Computed values

crystal & space group & case & lab value & method & remark & result \\
\hline
Sr$_{2}$SH$_{2}$ & I4/mmm & - & - & DFT (PBEsol) & - & E$_{f}$ -1.16 eV atom⁻¹ \\
Cu$_{2}$CdTiSTe$_{3}$ & Cm & - & - & DFT (PBEsol) & - & Debye temperature from elastic constants 170.7 K \\
ZnCd3SSeTe2 & Cm, monoclinic & - & - & DFT (PBEsol) & - & bulk elastic modulus 50 GPa \\
Zn4Mg2Se4TeS & Cm & - & - & DFT (PBEsol) & - & electron effective mass m* 0.12 m_e \\
Hg$_{5}$Se$_{4}$Te & R3m & +2.4% [0001] uniaxial strain, lateral dimensions fixed & - & DFT (PBEsol) & - & calculated band gap E$_{g}$ 0.00 eV \\
Sn$_{3}$S$_{5}$Se & P3m1 & - & - & rVV10 & doubtful: it relaxed to a cell whose proportions differ from the given one's by over 8%; without LO-TO splitting & highest-frequency Γ mode without LO–TO splitting 314 cm⁻¹ \\
Sr-Ca-Zn-Bi compound SrCaZnBi$_{2}$ & Cmc2$_{1}$ & - & - & BEEF-vdW & - & E$_{f}$ -0.68 eV atom⁻¹ \\
CaTiSnO5 & C2/c & - & - & HSE06 hybrid DFT & - & E$_{f}$ -2.52 eV atom⁻¹ \\
β-BeO & - & (001) biaxial strain, ε = +1.2% & unstrained BeO (P63mc): band gap = 10.5 eV (300 K, average over anisotropy) & HSE06 hybrid DFT & - & calculated band gap E$_{g}$ 8.93 eV \\
Au$_{6}$TaNbS$_{8}$ (gold tantalum niobium sulfide) & P$\bar{4}$m2 & - & - & DFT (PBEsol) & - & electron effective mass m* 0.23 m_e \\
CaCdSi (calcium cadmium silicide) & P4/nmm & lattice fixed to that of CaMgSi & - & DFT (PBEsol) & - & electronic DOS in a window of about ±0.2 eV centered on the Fermi energy 0.221 states/eV per atom; directionally averaged bare plasma frequency 2.250 eV; intraband plasma frequency ω$_{p}$ (E ∥ ab) 2.533 eV; c-axis Drude plasma frequency 1.535 eV; (ρλ)_avg over directions 44.94 10⁻¹⁶ Ω m²; (ρλ)_ab 38.52 10⁻¹⁶ Ω m² \\
KAgSbCl$_{6}$ & C2 & lattice fixed to that of KAgBiCl$_{6}$ & - & DFT (PBEsol) & - & calculated band gap E$_{g}$ 0.00 eV \\
HfCl$_{3}$Br & Pmn2$_{1}$ & - & - & MACE-MPA-0+D3(BJ) (machine-learned potential) & without LO-TO splitting & highest-frequency Γ mode without LO–TO splitting 377 cm⁻¹ \\
Sc3AgZn3Si2 & P-62m & - & - & r2SCAN meta-GGA & - & density ρ 5.397 g/cm3; mean nearest-neighbour distance 2.623 Å; length of lattice vector a 6.517 Å; c-axis lattice parameter 4.141 Å; average distance from the Ag site to its 9 nearest neighbors 2.695 Å \\
Rb2LiIrBr6 & P-3m1 & -1.2% biaxial strain in the (11-20) plane & - & r2SCAN meta-GGA & - & volume 30.0 Å³ per atom \\
Cd$_{2}$Zn$_{3}$S$_{2}$Te$_{3}$ & R3m & - & - & DD-RSH-CAM & - & calculated minimum vertical band gap 1.207 eV \\
InAsO$_{4}$ & Cmmm & - & - & PET-OMAD-S (machine-learned potential) & - & volume 11.3 Å³ per atom \\
α-NaFeO2-type SrHfN2 & R-3m & -2% biaxial strain in the (0001) plane & - & DFT (PBEsol) & - & E$_{strained}$ − E$_{unstrained}$ 14.52 meV atom⁻¹; average in-plane normal stress (+ tensile, − compressive) -8.346 GPa \\
Br$_2$PSbSr$_4$ & I-4m2, no. 119 & - & - & r2SCAN meta-GGA & - & volume 34.3 Å³ per atom \\
YB (yttrium boride) & P2$_{1}$/m & - & - & MS-PBEl & - & volume 18.5 Å³ per atom \\
TiNbSe$_{4}$ (titanium niobium selenide) & P2/m & (001) biaxial strain, ε = -1% & - & GFN1-xTB (tight binding) & doubtful: it relaxed to a cell whose proportions differ from the given one's by over 8% & lowest zone-center optical phonon frequency (negative if imaginary) 70.23 cm⁻¹ \\
GaAl5N6 & P3m1 & -1% uniaxial strain along [0001] & - & r2SCAN meta-GGA & - & lowest zone-center optical phonon frequency (negative if imaginary) 97.90 cm⁻¹; orientation-averaged phonon thermal conductivity at 300 K 144.4 W/m·K; phonon thermal conductivity perpendicular to the c-axis at 300 K 183.9 W/m·K; average κ$_{L}$ at 300 K (isotopically pure) 149.4 W/m·K \\
tetragonal scheelite BiVO$_{4}$ & - & - & a = 5.147, c = 11.722 Å (tetragonal scheelite type); BiVO4 (pucherite, Pbcn): density = 6.57 g/cm³ & HSE06 hybrid DFT & - & length of lattice vector a 5.110 Å; c-axis lattice parameter 11.63 Å; density ρ 7.084 g/cm3; mean nearest-neighbour distance 1.830 Å \\
KBiZr$_{2}$O$_{6}$ (potassium bismuth zirconium oxide) & P4mm & - & - & DFT (PBEsol) & - & volume 14.4 Å³ per atom \\